Relaxed structures from a DFT study of Hf(NMe2)4 adsorbed on GaAs(100)-(2×2), ending in As dimers with one H each

They can include metastable forms and reference structures, such as a clean host or a free molecule. Learned potentials proposed many of the starting structures, and made any amorphous part.

A slab (As40C8Ga32H32HfN4), relaxed in r2SCAN+rVV10 with the first 36 atoms held:
117
Lattice="11.2952 0 0 0 11.2952 0 0 0 38" pbc="T T F"
H 3.93 3.989 5
H 10.189 4.482 5
H 9.578 9.637 5
H 4.541 10.13 5
As 6.582 0.918 6.049
As 1.889 1.906 6.049
As 0.935 6.565 6.049
As 7.537 7.554 6.049
As 3.645 3.647 6.444
As 10.473 4.824 6.444
As 9.293 9.295 6.444
As 4.826 10.472 6.444
Ga 2.819 0.202 7.573
Ga 5.653 2.621 7.573
Ga 0.199 2.83 7.589
Ga 2.625 5.642 7.589
Ga 8.466 5.85 7.573
Ga 0.005 8.269 7.573
Ga 5.846 8.477 7.589
Ga 8.273 11.289 7.589
As 9.883 1.412 8.899
As 7.059 4.236 8.864
As 4.236 7.059 8.899
As 1.412 9.883 8.864
As 4.236 1.412 9.125
As 9.883 7.059 9.125
As 1.412 4.236 9.158
As 7.059 9.883 9.158
Ga 0 0 10.434
Ga 5.648 0 10.434
Ga 2.824 2.824 10.434
Ga 8.471 2.824 10.434
Ga 0 5.648 10.434
Ga 5.648 5.648 10.434
Ga 2.824 8.471 10.434
Ga 8.471 8.471 10.434
As 4.289 4.192 11.839
As 9.834 4.277 11.841
As 9.937 9.839 11.839
As 4.182 9.928 11.84
As 1.451 1.364 11.855
As 7.02 1.462 11.851
As 7.101 7.009 11.853
As 1.371 7.108 11.851
Ga 8.498 0.007 13.11
Ga 11.273 2.822 13.122
Ga 2.844 5.648 13.11
Ga 5.625 8.469 13.111
Ga 5.655 2.849 13.398
Ga 8.471 5.623 13.399
Ga 0.004 8.493 13.4
Ga 2.819 11.272 13.403
As 1.414 4.239 14.449
As 7.062 9.888 14.431
As 9.882 1.412 14.487
As 4.232 7.058 14.471
As 4.237 1.417 14.866
As 7.066 4.233 14.905
As 9.889 7.055 14.868
As 1.408 9.882 14.907
Ga 11.261 0.235 16.108
Ga 8.504 2.583 16.114
Ga 2.592 2.861 16.075
Ga 0.242 5.614 16.084
Ga 5.599 5.863 16.085
Ga 2.851 8.228 16.093
Ga 8.26 8.528 16.053
Ga 5.891 11.268 16.058
As 10.497 3.632 17.234
As 3.636 4.833 17.233
As 4.824 9.307 17.198
As 9.275 10.482 17.233
As 7.532 0.912 17.633
As 0.943 1.901 17.629
As 1.901 6.566 17.637
As 6.56 7.579 17.556
H 7.664 4.953 18.356
H 9.228 6.522 18.383
H 6.297 3.836 18.467
H 10.353 7.884 18.477
H 4.534 9.635 18.639
H 10.197 3.966 18.677
H 3.969 4.516 18.671
H 9.55 10.119 18.671
C 7.077 4.353 19.06
C 9.822 7.122 19.082
H 7.737 3.56 19.449
H 10.605 6.466 19.497
N 6.521 5.163 20.111
N 9 7.709 20.107
H 3.549 8.725 20.386
H 5.3 10.569 20.447
H 4.925 3.836 20.547
H 10.332 9.307 20.526
Hf 7.079 7.1 20.586
H 4.057 7.096 20.836
N 5.614 8.503 20.827
H 6.942 10.127 20.921
C 5.773 4.338 21.041
C 4.228 8.157 21.042
C 9.814 8.475 21.031
C 5.886 9.897 21.095
H 6.4 3.545 21.476
H 10.595 7.854 21.497
H 9.202 8.896 21.831
H 5.378 4.939 21.862
H 8.886 5.444 22.079
H 3.91 8.357 22.078
H 5.646 10.17 22.135
N 7.38 6.825 22.583
C 8.403 5.872 22.964
H 5.976 8.117 23.436
H 7.989 5.038 23.55
H 9.191 6.341 23.574
C 6.741 7.401 23.739
H 6.26 6.633 24.366
H 7.463 7.927 24.385

A slab (As40C8Ga32H32HfN4), relaxed in r2SCAN+rVV10 with the first 36 atoms held:
117
Lattice="11.2952 0 0 0 11.2952 0 0 0 38" pbc="T T F"
H 3.93 3.989 5
H 10.189 4.482 5
H 9.578 9.637 5
H 4.541 10.13 5
As 6.582 0.918 6.049
As 1.889 1.906 6.049
As 0.935 6.565 6.049
As 7.537 7.554 6.049
As 3.645 3.647 6.444
As 10.473 4.824 6.444
As 9.293 9.295 6.444
As 4.826 10.472 6.444
Ga 2.819 0.202 7.573
Ga 5.653 2.621 7.573
Ga 0.199 2.83 7.589
Ga 2.625 5.642 7.589
Ga 8.466 5.85 7.573
Ga 0.005 8.269 7.573
Ga 5.846 8.477 7.589
Ga 8.273 11.289 7.589
As 9.883 1.412 8.899
As 7.059 4.236 8.864
As 4.236 7.059 8.899
As 1.412 9.883 8.864
As 4.236 1.412 9.125
As 9.883 7.059 9.125
As 1.412 4.236 9.158
As 7.059 9.883 9.158
Ga 0 0 10.434
Ga 5.648 0 10.434
Ga 2.824 2.824 10.434
Ga 8.471 2.824 10.434
Ga 0 5.648 10.434
Ga 5.648 5.648 10.434
Ga 2.824 8.471 10.434
Ga 8.471 8.471 10.434
As 4.29 4.191 11.841
As 9.83 4.279 11.839
As 9.934 9.841 11.841
As 4.184 9.927 11.839
As 1.452 1.361 11.851
As 7.021 1.459 11.855
As 7.101 7.01 11.851
As 1.371 7.109 11.853
Ga 8.494 0.001 13.123
Ga 11.269 2.816 13.11
Ga 2.846 5.649 13.112
Ga 5.627 8.47 13.111
Ga 5.653 2.846 13.403
Ga 8.468 5.625 13.4
Ga 0.001 8.494 13.4
Ga 2.817 11.269 13.399
As 1.41 4.229 14.431
As 7.059 9.879 14.449
As 9.885 1.411 14.487
As 4.237 7.061 14.473
As 4.235 1.406 14.866
As 7.064 4.235 14.908
As 9.879 7.062 14.869
As 1.406 9.884 14.906
Ga 11.263 0.238 16.113
Ga 8.506 2.587 16.109
Ga 2.581 2.848 16.058
Ga 0.213 5.588 16.054
Ga 5.621 5.89 16.091
Ga 2.871 8.254 16.09
Ga 8.229 8.503 16.085
Ga 5.88 11.257 16.075
As 10.493 3.634 17.235
As 3.649 4.81 17.197
As 4.836 9.286 17.234
As 9.271 10.485 17.235
As 7.529 0.921 17.63
As 0.941 1.907 17.634
As 1.911 6.535 17.559
As 6.57 7.551 17.637
H 10.546 7.587 18.374
H 0.809 9.165 18.415
H 9.407 6.236 18.459
H 2.191 10.264 18.533
H 3.945 4.484 18.637
H 10.221 3.999 18.673
H 4.509 9.608 18.671
H 9.573 10.153 18.678
C 9.941 6.992 19.068
C 1.411 9.745 19.124
H 9.161 7.656 19.478
H 0.765 10.538 19.535
N 10.749 6.396 20.099
N 1.968 8.906 20.153
H 3.085 3.472 20.382
H 4.884 5.266 20.44
H 9.391 4.816 20.502
Hf 1.381 6.971 20.596
H 3.592 10.195 20.601
H 1.443 3.941 20.83
N 2.812 5.532 20.824
H 4.405 6.897 20.918
C 2.5 4.137 21.038
C 9.918 5.638 21.015
C 4.2 5.835 21.09
C 2.739 9.699 21.091
H 9.143 6.268 21.479
H 2.13 10.494 21.549
H 10.519 5.204 21.816
H 3.131 9.075 21.896
H 2.706 3.824 22.074
H 4.481 5.6 22.129
H 10.94 8.685 22.114
N 1.082 7.224 22.596
C 0.096 8.21 22.992
H 2.42 5.853 23.431
H 10.575 7.759 23.578
H 0.538 9.007 23.608
C 1.681 6.59 23.744
H 0.93 6.077 24.366
H 2.184 7.32 24.398

A slab (As40C8Ga32H32HfN4), relaxed in r2SCAN+rVV10 with the first 36 atoms held:
117
Lattice="11.2952 0 0 0 11.2952 0 0 0 38" pbc="T T F"
H 3.93 3.989 5
H 10.189 4.482 5
H 9.578 9.637 5
H 4.541 10.13 5
As 6.582 0.918 6.049
As 1.889 1.906 6.049
As 0.935 6.565 6.049
As 7.537 7.554 6.049
As 3.645 3.647 6.444
As 10.473 4.824 6.444
As 9.293 9.295 6.444
As 4.826 10.472 6.444
Ga 2.819 0.202 7.573
Ga 5.653 2.621 7.573
Ga 0.199 2.83 7.589
Ga 2.625 5.642 7.589
Ga 8.466 5.85 7.573
Ga 0.005 8.269 7.573
Ga 5.846 8.477 7.589
Ga 8.273 11.289 7.589
As 9.883 1.412 8.899
As 7.059 4.236 8.864
As 4.236 7.059 8.899
As 1.412 9.883 8.864
As 4.236 1.412 9.125
As 9.883 7.059 9.125
As 1.412 4.236 9.158
As 7.059 9.883 9.158
Ga 0 0 10.434
Ga 5.648 0 10.434
Ga 2.824 2.824 10.434
Ga 8.471 2.824 10.434
Ga 0 5.648 10.434
Ga 5.648 5.648 10.434
Ga 2.824 8.471 10.434
Ga 8.471 8.471 10.434
As 4.291 4.192 11.838
As 9.83 4.279 11.842
As 9.935 9.839 11.838
As 4.183 9.927 11.839
As 1.451 1.364 11.852
As 7.02 1.462 11.854
As 7.102 7.008 11.853
As 1.37 7.111 11.853
Ga 8.497 0.004 13.114
Ga 11.271 2.82 13.116
Ga 2.849 5.651 13.108
Ga 5.626 8.468 13.11
Ga 5.656 2.854 13.403
Ga 8.467 5.623 13.406
Ga 11.292 8.495 13.402
Ga 2.819 11.274 13.398
As 1.414 4.24 14.433
As 7.06 9.883 14.437
As 9.882 1.412 14.484
As 4.239 7.057 14.474
As 4.237 1.418 14.861
As 7.062 4.238 14.919
As 9.88 7.058 14.874
As 1.406 9.888 14.901
Ga 11.267 0.245 16.106
Ga 8.516 2.591 16.114
Ga 2.588 2.864 16.058
Ga 0.227 5.595 16.068
Ga 5.617 5.895 16.108
Ga 2.848 8.235 16.08
Ga 8.228 8.508 16.071
Ga 5.884 11.267 16.055
As 10.487 3.643 17.243
As 3.632 4.835 17.222
As 4.815 9.309 17.201
As 9.281 10.473 17.224
As 7.532 0.909 17.623
As 0.944 1.921 17.623
As 1.888 6.569 17.607
As 6.556 7.586 17.63
H 9.597 6.357 18.461
H 4.492 9.662 18.636
H 10.198 4.009 18.699
H 3.939 4.489 18.664
H 9.584 10.112 18.662
H 7.842 4.606 18.859
C 9.674 6.476 19.56
H 10.216 1.096 19.667
H 10.704 6.758 19.789
H 9.012 7.314 19.825
C 7.951 4.862 19.93
H 7.227 5.661 20.141
H 1.455 4.452 20.349
N 9.304 5.263 20.251
H 8.876 2.018 20.354
H 7.653 3.981 20.508
C 9.79 1.474 20.611
H 1.15 1.225 20.745
H 2.124 6.035 20.746
H 9.496 0.597 21.209
C 1.803 5.079 21.183
N 10.726 2.318 21.317
C 0.651 1.609 21.647
H 2.69 4.585 21.608
Hf 10.341 4.269 21.736
H 1.352 2.266 22.166
N 0.756 5.254 22.173
H 0.447 0.75 22.303
H 8.854 6.352 23.047
H 1.477 7.071 22.971
C 1.178 6.062 23.292
N 9.128 4.288 23.359
H 7.425 5.515 23.669
C 8.524 5.555 23.722
H 2.041 5.618 23.81
H 9.142 2.269 23.906
H 0.367 6.161 24.015
H 7.593 3.088 24.182
C 8.686 3.21 24.215
H 8.793 5.857 24.745
H 8.958 3.391 25.266

A slab (As40C8Ga32H32HfN4), relaxed in r2SCAN+rVV10 with the first 36 atoms held:
117
Lattice="11.2952 0 0 0 11.2952 0 0 0 38" pbc="T T F"
H 3.93 3.989 5
H 10.189 4.482 5
H 9.578 9.637 5
H 4.541 10.13 5
As 6.582 0.918 6.049
As 1.889 1.906 6.049
As 0.935 6.565 6.049
As 7.537 7.554 6.049
As 3.645 3.647 6.444
As 10.473 4.824 6.444
As 9.293 9.295 6.444
As 4.826 10.472 6.444
Ga 2.819 0.202 7.573
Ga 5.653 2.621 7.573
Ga 0.199 2.83 7.589
Ga 2.625 5.642 7.589
Ga 8.466 5.85 7.573
Ga 0.005 8.269 7.573
Ga 5.846 8.477 7.589
Ga 8.273 11.289 7.589
As 9.883 1.412 8.899
As 7.059 4.236 8.864
As 4.236 7.059 8.899
As 1.412 9.883 8.864
As 4.236 1.412 9.125
As 9.883 7.059 9.125
As 1.412 4.236 9.158
As 7.059 9.883 9.158
Ga 0 0 10.434
Ga 5.648 0 10.434
Ga 2.824 2.824 10.434
Ga 8.471 2.824 10.434
Ga 0 5.648 10.434
Ga 5.648 5.648 10.434
Ga 2.824 8.471 10.434
Ga 8.471 8.471 10.434
As 4.29 4.192 11.838
As 9.831 4.278 11.841
As 9.935 9.839 11.839
As 4.183 9.927 11.838
As 1.451 1.363 11.852
As 7.02 1.462 11.855
As 7.103 7.007 11.852
As 1.37 7.11 11.854
Ga 8.496 0.002 13.115
Ga 11.271 2.819 13.117
Ga 2.847 5.649 13.109
Ga 5.625 8.466 13.107
Ga 5.654 2.852 13.402
Ga 8.468 5.621 13.405
Ga 11.292 8.493 13.403
Ga 2.817 11.271 13.398
As 1.412 4.237 14.435
As 7.06 9.878 14.435
As 9.881 1.411 14.485
As 4.239 7.057 14.472
As 4.234 1.415 14.86
As 7.062 4.236 14.917
As 9.881 7.055 14.875
As 1.405 9.886 14.903
Ga 11.264 0.242 16.108
Ga 8.513 2.587 16.114
Ga 2.585 2.859 16.062
Ga 0.227 5.592 16.072
Ga 5.617 5.893 16.103
Ga 2.849 8.231 16.081
Ga 8.227 8.503 16.07
Ga 5.881 11.261 16.051
As 10.482 3.642 17.247
As 3.636 4.83 17.217
As 4.816 9.304 17.202
As 9.277 10.469 17.223
As 7.527 0.903 17.618
As 0.939 1.917 17.628
As 1.893 6.563 17.609
As 6.556 7.579 17.63
H 9.566 6.355 18.453
H 4.493 9.658 18.637
H 10.193 4.012 18.702
H 3.951 4.485 18.657
H 9.58 10.108 18.66
H 7.805 4.621 19.015
C 9.709 6.5 19.542
H 10.132 1.101 19.653
H 10.754 6.767 19.707
H 9.076 7.355 19.823
C 7.983 4.928 20.063
H 1.538 4.077 20.232
H 8.808 2.099 20.259
N 9.361 5.312 20.284
H 7.29 5.754 20.277
H 2.381 5.611 20.471
C 9.672 1.506 20.569
H 7.7 4.085 20.703
H 1.005 1.116 20.848
C 1.962 4.742 20.998
H 9.296 0.65 21.15
N 10.612 2.3 21.325
H 2.795 4.201 21.473
C 0.476 1.525 21.721
Hf 10.427 4.286 21.718
N 0.953 5.136 21.963
H 1.183 2.142 22.283
H 0.191 0.678 22.363
H 1.876 6.942 22.548
C 1.481 6.012 22.982
H 9.236 6.549 23.039
N 9.377 4.487 23.441
H 2.305 5.538 23.537
H 0.702 6.276 23.7
C 8.914 5.816 23.787
H 7.816 5.867 23.841
H 9.293 2.504 24.105
C 8.941 3.495 24.398
H 7.844 3.459 24.474
H 9.306 6.145 24.761
H 9.326 3.708 25.406
